Calculated properties

TaSiAs in P4/nmm by r2SCAN+rVV10 => total magnetic moment per atom 0.00 Bohr magnetons per atom
OsTh2Sb in P2_1/m by r2SCAN+rVV10 => total magnetic moment per atom 0.00 Bohr magnetons per atom
PdHfGe in P2_1/m by DFT (r2SCAN) => total magnetic moment per atom 0.00 Bohr magnetons per atom
Na2LaCu2Te4 in C2/m by r2SCAN+rVV10 => total magnetic moment per atom 0.00 Bohr magnetons per atom
Ga4NiHo in Cmcm by DFT (r2SCAN) (remark: 4f moments left out) => total magnetic moment per atom 0.00 Bohr magnetons per atom
La2BaF8 in C2/m by r2SCAN+rVV10 => total magnetic moment per atom 0.00 Bohr magnetons per atom
AgHoTe2 in P-42_1m by DFT (r2SCAN) (remark: 4f moments left out) => total magnetic moment per atom 0.00 Bohr magnetons per atom
Hf2RbSb3O12 in R-3c by DFT (r2SCAN) => total magnetic moment per atom 0.00 Bohr magnetons per atom
Be3ZnTe4 in P-43m by DFT (r2SCAN) => total magnetic moment per atom 0.00 Bohr magnetons per atom
WN2 (tungsten dinitride) in P6_422 by hybrid DFT (HSE06) => total magnetic moment per atom 0.00 Bohr magnetons per atom
TlCu2TaS4 in Ama2 by DFT (r2SCAN) => total magnetic moment per atom 0.00 Bohr magnetons per atom
ScAg8As7Se16 in P-1 by r2SCANh => total magnetic moment per atom 0.00 Bohr magnetons per atom